First-principles data

Within a dielectric-dependent hybrid+SOC, β-Al1.25Ga0.75O3/β-Ga2O3 on β-Al1.25Ga0.75O3(010) is found to have a conduction band step from β-Al1.25Ga0.75O3 to β-Ga2O3 of -1.412 eV, a calculated bandgap of β-Al1.25Ga0.75O3 of 6.737 eV and a calculated bandgap of β-Ga2O3 of 5.260 eV.
the ZnSe/ZnSe1−xTex (x = 0.125) heterojunction, coherently strained to (001)-oriented ZnSe was studied in HSE06+SOC, where its conduction band step from ZnSe to ZnSe0.875Te0.125 equals 0.019 eV, its valence band step from ZnSe0.875Te0.125 to ZnSe equals -0.272 eV, its calculated bandgap of ZnSe equals 2.323 eV and its calculated bandgap of ZnSe0.875Te0.125 equals 2.071 eV.